{"compound": "C₁₀H₁₀Br₄N₂Pt", "space_group": "C2/m", "method": "PET-MAD-S 1.6+D3(BJ) (machine-learned potential)", "energy of formation [eV per atom]": -0.21}
{"compound": "Sc₅RuPd₄", "space_group": "P4/mmm", "method": "MS0", "energy of formation [eV per atom]": -0.94}
{"compound": "MgSnZn₂O₄", "space_group": "Imm2", "method": "mBEEF", "remark": "doubtful: it includes the strain energy of another functional's geometry", "energy of formation [eV per atom]": -1.57}
{"compound": "TaW₂Mo₅", "space_group": "P4₂/mmc", "method": "r²SCAN", "energy of formation [eV per atom]": -0.08}
{"compound": "CoNi₃Ge₂", "space_group": "P3m1", "method": "GGA-PBEsol", "energy of formation [eV per atom]": -0.29}
{"compound": "W₅MoNi₂", "space_group": "P4̄m2", "method": "PET-OMat-S (machine-learned potential)", "energy of formation [eV per atom]": 0.12}
{"compound": "Zr12In2BiPb", "space_group": "Fm-3", "method": "PET-MAD-S 1.6 (machine-learned potential)", "energy of formation [eV per atom]": -0.30}
{"compound": "TiAlBr6", "space_group": "R-3", "method": "GGA-PBEsol", "energy of formation [eV per atom]": -1.21}
{"compound": "CaLu₂O₄", "space_group": "Fd3̄m", "method": "LDA", "energy of formation [eV per atom]": -3.75}
{"compound": "HfTiTe₄", "space_group": "Imma", "method": "HSE06+D3(BJ)", "remark": "doubtful: it includes the strain energy of another functional's geometry", "energy of formation [eV per atom]": -0.84}
{"compound": "MgSc₂ZrO", "space_group": "P4/mmm", "method": "mBEEF", "energy of formation [eV per atom]": -1.23}
{"compound": "MgIn₂Se₂Te₂", "space_group": "C2", "method": "SCAN", "energy of formation [eV per atom]": -0.71}
{"compound": "tin selenide", "space_group": "Pm3̄m", "method": "HSE06", "remark": "doubtful: it includes the strain energy of another functional's geometry", "energy of formation [eV per atom]": -0.12, "observed": "SnSe (SOL-B): formation enthalpy = -22.6 kcal/mol (298 K)"}
{"compound": "Fe₄PtPd₃", "space_group": "P4/mmm", "method": "r²SCAN", "energy of formation [eV per atom]": -0.18}
{"compound": "Hf₅Fe₄Ga", "space_group": "P4/mmm", "method": "r²SCAN", "remark": "doubtful", "energy of formation [eV per atom]": -0.20}
{"compound": "Fe₄Si₃Ge₅", "space_group": "C2", "method": "LDA", "remark": "doubtful: it includes the strain energy of another functional's geometry", "energy of formation [eV per atom]": -0.09}